## MnNi<sub>2</sub>Ge<sub>2</sub> (Cmcm, no. 63), (001) surface plane, thickness t = 14.9 Å
DFT (PBE) results
mean nearest-neighbour distance: 2.390 angstrom
geometric slab thickness excluding atomic radii: 12.92 angstrom
shortest nearest-neighbor distance: 2.324 angstrom

## PtPdGeSi (Pmc21), (010) surface, 18.3 Å film
DFT (PBEsol) results
mean nearest-neighbour distance: 2.445 angstrom
geometric slab thickness excluding atomic radii: 16.96 angstrom
shortest nearest-neighbor distance: 2.364 angstrom

## Sn<sub>2</sub>GeSeTe<sub>2</sub> (P3m1, no. 156), (11-20) surface plane, thickness t = 8.7 Å
DFT (PBE) results
mean nearest-neighbour distance: 2.805 angstrom
geometric slab thickness excluding atomic radii: 6.809 angstrom
shortest nearest-neighbor distance: 2.609 angstrom

## 3R-molybdenum diselenide, 2D slab, 3-layer slab
PBE+D3(BJ) results
mean nearest-neighbour distance: 2.527 angstrom
thickness between the outermost atoms: 16.04 angstrom
average spacing between neighboring layers: 6.348 angstrom